Calculated properties

bare Ir(111), band of the up-and-down vibration of H bonded to three Ir (one mode per cell) at the reacting site before the step F* + H* → HF (earlier: HF dissociates at a bond to H), 1.0 nm² cell by r²SCAN+rVV10 (remark: not checked against measurements) => infrared intensity (per cell, field normal to the surface) 0.1 km/mol
hydroxylated α-Al2O3(0001) surface with 15.3 bridging OH groups per nm², band of the bend of OH bonded to two Al (the highest in wavenumber of 3 such; one mode per cell) at the reacting site after the step O-H* + SiPh(OMe)3 → O-SiPh(OMe)2* + MeOH, 1.4 nm² cell by GGA-PBEsol (remark: not checked against measurements; the product may have lower forms; rough, from few k-points) => infrared intensity (per cell, summed over both in-plane directions) 160 km/mol
bare surface of amorphous InGaZnO4, band of the symmetric Zn-O stretch of O bonded to Al and two Zn (one mode per cell) at the reacting site after the step AlMe2* → AlMe* + Me* (earlier: AlMe3 monomer dissociates at its bond to Me), 1.2 nm² cell by GGA-PBEsol (remark: not checked against measurements; one small patch, and a learned potential made the glass; the product may have lower forms; less sure, as it couples to atoms that were held) => infrared intensity (per cell, field normal to the surface) 4.9 km/mol
hydroxylated (101) face of α-cristobalite SiO2 with 4.9 OH nm⁻² present as single silanols, band of the Hf-O stretch of O bonded to Hf and Mg (mixed with the Mg-O stretch of O bonded to Hf and Mg; one mode per cell) at the reacting site after the step Mg-O-H* + HfCl4 → Mg-O-HfCl3* + HCl (earlier: MgCp2 binds at O-H and loses Cp as CpH, then H2O replaces the grafted group's Cp with OH, releasing CpH), 1.6 nm² cell by rev-vdW-DF2 (remark: not checked against measurements; the product may have lower forms) => infrared intensity (per cell, field normal to the surface) 280 km/mol
Si(001)-(2×1):H surface (termination intact outside the sites involved), band of the scissor of GeH2 bonded to two Ge (one mode per cell) at the reacting site after the step Ge2H6(g) → Ge2H5* + H* (at the two atoms of one dimer (bare Ge and bare Ge)), 2.4 nm² cell by GGA-PBEsol (remark: not checked against measurements; the product may have lower forms) => infrared intensity (per cell, field normal to the surface) 25 km/mol
clean Ru(0001) surface, band of the antisymmetric deformation of CH3 bonded to Ru and Si (the lower in wavenumber of 2 such; 2 modes per cell) at the reacting site before the step SiMe3* → SiMe2* + Me* (earlier: SiMe3(NMe2) dissociates at its bond to NMe2), 1.0 nm² cell by GGA-PBEsol (remark: not checked against measurements) => infrared intensity (per cell, field normal to the surface) 0.0 km/mol
hydroxylated m-HfO2(-111) surface (OH coverage: 2.3 nm⁻² terminal, 2.3 nm⁻² bridging), band of the Hf-O stretch of O bonded to Hf and Mo (mixed with the antisymmetric Hf-O stretch of O bonded to three Hf and Mo; Mo-O stretch of O bonded to three Hf and Mo; one mode per cell) at the reacting site before the step O-MoO2Cl* + H2O → O-MoO2(OH)* + HCl (earlier: MoO2Cl2 binds at O-H and loses Cl as HCl), 1.3 nm² cell by r²SCAN+rVV10 (remark: not checked against measurements; less sure, as it couples to atoms that were held) => infrared intensity (per cell, field normal to the surface) 14 km/mol
bare (10-10) surface of GaN, band of the antisymmetric Ga-N stretch of N bonded to three Ga and Si (mixed with the Ga-N stretch of N bonded to two C and Ga; the lower in wavenumber of 2 such; one mode per cell) at the reacting site after the step SiMe3(NMe2) → SiMe3* + NMe2*, 1.0 nm² cell by GGA-PBEsol (remark: not checked against measurements; the product may have lower forms) => infrared intensity (per cell, field normal to the surface) 1.3 km/mol
β-Si3N4(0001) with 6.0 NH2/nm² and 6.0 NH/nm², band of the N-H stretch of hydrogen-bonded NH bonded to Mo and Si (one mode per cell) at the reacting site after the step N-H* + Mo(NtBu)2(NMe2)2 → N-Mo(NtBu)2(NMe2)* + HNMe2, 1.5 nm² cell by GGA-PBEsol (remark: not checked against measurements; the product may have lower forms) => infrared intensity (per cell, field normal to the surface) 110 km/mol
bare Mo(110), band of the rock of CH3 bonded to C (mixed with the wag of CH2 bonded to C and three Mo; C-C stretch of CH3 bonded to C; the higher in wavenumber of 2 such; one mode per cell) at the reacting site before the step Et* + H* → C2H6 (earlier: C2H6 dissociates at a bond to H), 1.1 nm² cell by GGA-PBEsol (remark: not checked against measurements) => infrared intensity (per cell, field normal to the surface) 0.1 km/mol
4H-SiC(0001) with each surface Si atom singly terminated by hydrogen, band of the rock of CH3 bonded to N (mixed with the antisymmetric deformation of CH3 bonded to N; the highest in wavenumber of 3 such; 3 modes per cell) at the reacting site after the step Si-H* + Hf(NMe2)4 → Si-Hf(NMe2)3* + HNMe2, 1.0 nm² cell by r²SCAN+rVV10 (remark: not checked against measurements; the product may have lower forms) => infrared intensity (per cell, field normal to the surface) 5.7 km/mol
clean Rh(111) surface, band of the antisymmetric Mo-O stretch of O bonded to Mo and Rh (one mode per cell) at the reacting site before the step MoO2Cl* → MoO2* + Cl* (earlier: MoO2Cl2 dissociates at its bond to Cl), 1.0 nm² cell by GGA-PBEsol (remark: not checked against measurements) => infrared intensity (per cell, field normal to the surface) 0.0 km/mol
clean Ag(111) surface, band of the symmetric C-H stretch of CH3 bonded to N (2 modes per cell) at the reacting site after the step SiMe3(NMe2) → SiMe3* + NMe2*, 1.2 nm² cell by rev-vdW-DF2 (remark: not checked against measurements; the product may have lower forms) => infrared intensity (per cell, field normal to the surface) 46 km/mol